Computed values

Task: estimate the r²SCAN result for calcium zinc phosphide (Ca2ZnP2) (Cmc2_1, No. 36).
Answer: magnetization M 0.00 Bohr magnetons per atom

Q: What does r²SCAN give for titanium vanadium carbide (Ti2VC3) (P-3m1, No. 164)?
A: The magnetization M is 0.00 Bohr magnetons per atom.

Q: What does r2SCAN+rVV10 give for Sc4PS2 (Cmcm, No. 63)?
A: The magnetization M is 0.00 Bohr magnetons per atom.

Task: estimate the HSEsol result for Mg7HgCd8Te8Se8 (P1, No. 1).
Answer: magnetization M 0.00 Bohr magnetons per atom

Task: estimate the r2SCAN+rVV10 result for aluminum selenide (Al2Se3) (Cc, No. 9).
Answer: magnetization M 0.00 Bohr magnetons per atom

Q: What does r²SCAN give for Ti4Pb (I4/m)?
A: The magnetization M is 0.00 Bohr magnetons per atom.

Q: What does r2SCAN+U give for layered LiFeO2 (R-3m, No. 166)?
A: The magnetization M is 0.00 Bohr magnetons per atom.

Q: What does r2SCAN+rVV10 give for La2NI2 (R-3m, No. 166) (remark: the magnetic order is undecided)?
A: The magnetization M is 0.04 Bohr magnetons per atom.

Q: What does r²SCAN give for Cu3PSe4 (I-42m, No. 121)?
A: The magnetization M is 0.00 Bohr magnetons per atom.

Q: What does r²SCAN give for PbTcO3 (Imma)?
A: The magnetization M is 0.00 Bohr magnetons per atom.

Task: estimate the r2SCAN+rVV10 result for KTeF5 (Pbcm).
Answer: magnetization M 0.00 Bohr magnetons per atom

Task: estimate the r2SCAN+rVV10 result for Pt2Sb3Te (P-3m1, No. 164).
Answer: magnetization M 0.00 Bohr magnetons per atom

Task: estimate the r²SCAN result for the Sc-Ag-Zn compound Sc4Ag3Zn (P4/mmm, No. 123).
Answer: magnetization M 0.00 Bohr magnetons per atom

Q: What does r2SCAN+rVV10 give for BiScSe (P4/nmm)?
A: The magnetization M is 0.00 Bohr magnetons per atom.

Q: What does HSEsol give for 4H-SiC (P6_3mc, No. 186)?
A: The magnetization M is 0.00 Bohr magnetons per atom.

Q: What does r2SCANh give for lithium thallium niobium oxide (Li3TlNb8O22) (P1, No. 1)?
A: The magnetization M is 0.00 Bohr magnetons per atom.

Task: estimate the r²SCAN result for Aurivillius-phase BaBi2Ta2O9 (I4/mmm, No. 139).
Answer: magnetization M 0.00 Bohr magnetons per atom

Q: What does r2SCANh give for scandium titanium nitride (Sc5TiN6) (C2/m, No. 12)?
A: The magnetization M is 0.00 Bohr magnetons per atom.

Task: estimate the r²SCAN result for the Dy-Tl compound Dy13Tl2 (C2/m, No. 12) (remark: 4f moments left out; the magnetic order is undecided).
Answer: magnetization M 0.01 Bohr magnetons per atom

Task: estimate the r²SCAN result for Ca2Cu3 (Cmce).
Answer: magnetization M 0.00 Bohr magnetons per atom

Task: estimate the r²SCAN result for lithium nickel tin oxide (Li2NiSn3O8) (P4_332, No. 212) (remark: the magnetic order is undecided).
Answer: magnetization M 0.14 Bohr magnetons per atom

Task: estimate the r²SCAN result for calcium titanium tin oxide (CaTi2SnO6) (Amm2, No. 38).
Answer: magnetization M 0.00 Bohr magnetons per atom

Q: What does r2SCANh give for Mg8InAl15Ge8N32 (I-4, No. 82)?
A: The magnetization M is 0.00 Bohr magnetons per atom.

Q: What does r²SCAN give for Pd3Hg (I4/mmm)?
A: The magnetization M is 0.00 Bohr magnetons per atom.

Q: What does r2SCAN+rVV10 give for barium europium erbium telluride (BaEu7Er8Te16) (R-3m, No. 166) (remark: 4f moments left out; the magnetic order is undecided)?
A: The magnetization M is 0.21 Bohr magnetons per atom.

Task: estimate the r2SCAN+rVV10 result for calcium platinum antimonide (CaPtSb) (Pnma, No. 62).
Answer: magnetization M 0.00 Bohr magnetons per atom

Task: estimate the r²SCAN result for lutetium zirconium nitride (LuZr2N3) (C2/m, No. 12).
Answer: magnetization M 0.00 Bohr magnetons per atom

Task: estimate the r²SCAN result for the Mn-Ga-Al compound MnGaAl3 (Imma, No. 74).
Answer: magnetization M 0.00 Bohr magnetons per atom

Q: What does r2SCAN+U+rVV10 give for magnesium iron oxide (Mg3FeO4) (C2/m, No. 12)?
A: The magnetization M is 0.00 Bohr magnetons per atom.

Task: estimate the r²SCAN result for LiNiN (Pmc21).
Answer: magnetization M 0.00 Bohr magnetons per atom

Task: estimate the r²SCAN result for the Fe-Pd compound FePd5 (Cmmm, No. 65).
Answer: magnetization M 0.88 Bohr magnetons per atom

Q: What does r2SCAN+rVV10 give for Sr5Si2P (I4/mcm, No. 140) (remark: the magnetic order is undecided)?
A: The magnetization M is 0.12 Bohr magnetons per atom.